PbCd₄S₄Se (#160)
functional: SG4
average electron effective mass: 0.22 m₀

Al₃Ir₃TiHf₂Mg₃ (#44)
functional: DFT-r2SCAN
remark: doubtful
average electron effective mass: 1.48 m₀